First-principles data

[r2SCAN+rVV10] C₁₂H₆CdF₂N₂O₄ (C2/c): formation energy per atom = -0.46 eV/atom
[r2SCAN meta-GGA] Ga₉Ni₂Sr (P6/mmm): hyperbolic window width = 0.00 eV, ⟨ε_2^inter⟩ (800–2500 nm) = 54
[r2SCAN+rVV10] GaMgLa₃Se₇ (P6₃): La-site V_zz = -8.20 ×10²¹ V/m², EFG asymmetry parameter η at the La site = 0.92, absolute value of the nuclear quadrupole coupling constant of lanthanum = 40.8 MHz, frequency of the uppermost La NQR line = 7.95 MHz, Mg-site V_zz = -0.038 ×10²¹ V/m², EFG asymmetry parameter η at the Mg site = 0.00
[r2SCAN meta-GGA] Sn₃Ti₅P (P6₃/mcm): absorption cross section per unit volume of a small sphere in water from 400 to 700 nm = 15 μm²/μm³, absorption cross section per unit volume of a small sphere in water from 700 to 1350 nm = 4.9 μm²/μm³
[r2SCAN meta-GGA] K₃NaN₂O₆ (P3̄m1): splitting between the top valence band and the next same-spin band = 1.79 eV
[r2SCAN meta-GGA] Zn₄AuAgLa₂ (Amm2): La 5d partial density of states at the Fermi level per eV per La atom = 1.18, La 4f partial density of states at the Fermi level per eV per La atom = 0.13, Ag 4d partial density of states at the Fermi level per eV per Ag atom = 0.044, Au 5d partial density of states at the Fermi level per eV per Au atom = 0.068, Zn 3d partial density of states at the Fermi level per eV per Zn atom = 0.010
[r2SCAN meta-GGA] AgMg₂Ba (Cmcm): unscreened Drude ħω_p = 3.64 eV, smallest principal Drude plasma energy ħω_p = 2.51 eV, lowest plasmon energy = 8.06 eV, quasi-static Q_LSPR (−ε_1/ε_2) at 633 nm = 0.17, absorptance averaged over the solar spectrum in the opaque limit = 34 %, T_vis of a 10 nm film = 24 %
[r2SCAN meta-GGA] Na3Y3HfS8 (R-3m): B/G = 1.48, longitudinal sound velocity = 4.82 km s⁻¹, v_t = 2.87 km s⁻¹, average sound velocity = 3.18 km s⁻¹, Debye temperature θ_D = 330 K, theoretical minimum κ_L = 0.71 W/mK
[r2SCAN meta-GGA] Cu₉Mn₃Dy₂P₇ (P6̄): plasma frequency = 0.76 eV, square root of the mean-square Fermi velocity = 2.24 ×10⁵ m/s, electrical resistivity times electron MFP = 207 ×10⁻¹⁶ Ω m², ω_p,min = 0.50 eV, max. plasma freq. = 1.10 eV, resistivity–mean free path product along the best axis = 104 ×10⁻¹⁶ Ω m²
[r2SCAN+SOC] Al₂CaSe₄ (Cccm): valence-band spin splitting = 0.00 meV, valence-band spin-splitting strength α_v = 0.00 eV Å, spin splitting Δ_CB = 0.00 meV, coefficient α of the linear-in-k spin splitting in the conduction band = 0.00 eV Å
[r2SCAN meta-GGA] GaZnCa (C2/m): bulk modulus K = 55 GPa
[r2SCAN+rVV10] Ba₄SbTe₂I (P2/m): energy separation between the two highest valence bands = 0.13 eV